Calculated properties

clean ruthenium (0001) surface, dicarbonyl(cyclopentadienyl)(ethyl)ruthenium adsorbed on a full inhibitor layer of acetic acid (bound by AcOH → C2H3O2* + ½ H2; 7.6 per nm²), in-plane cell area 1.57 nm², pressure of the gas 10 Pa
functional: transition-state theory on optB88-vdW//r2SCAN+rVV10
remark: not checked against measurements; with estimated vibrations
log10 of the equilibrium fractional coverage by the intact molecule, ignoring reactions (250 °C): -9.1